Calculated properties

orthorhombic TaW3S8 (#44) (at 3 GPa) was studied in GFN1-xTB (tight binding), where its average volume per atom equals 15.8 Å³ per atom.
Ti2NbRuN4 (P-6m2) was studied in r²SCAN, where its average volume per atom equals 10.1 Å³ per atom.
Within PET-OMat-S (machine-learned potential), tetragonal Au7Ni (#139) is found to have a bulk modulus B_0 of 141 GPa.
Sc2ZnSb4 (P-4m2) (-0.8% biaxial strain in the (001) plane) was studied in r²SCAN, where its average volume per atom equals 24.2 Å³ per atom.
tetragonal Cd2SeTe (#129) was studied in r²SCAN+rVV10, where its density equals 7.060 g cm⁻³, its nearest-neighbor distance averaged over all atoms equals 2.822 Å, its lattice constant a equals 4.149 Å, its cell parameter along the c axis equals 11.79 Å and its avg. NN distance at the Cd site (3 neighbors) equals 2.888 Å.
orthorhombic TiSe3 (#63) (lattice parameters set to TiS3 values) was studied in r²SCAN+D3(BJ), where its nearest-neighbor distance averaged over all atoms equals 2.471 Å and its mean first-shell distance at the Se site equals 2.544 Å.
Within r²SCAN, rhombohedral AlGa3O6 (#146) ((0001) in-plane biaxial strain of +3%, no out-of-plane cell relaxation) is found to have a CBM effective mass of 0.26 m0.
Within HSE, tetragonal Lu4ZrAg5 (#123) (strained +5.4% in shear between [001] and [110]) is found to have an electronic DOS in a window of about ±0.2 eV centered on the Fermi energy of 0.609 states/eV per atom, an elastic strain energy of 8.711 meV/atom and a stress in shear of 2.280 GPa.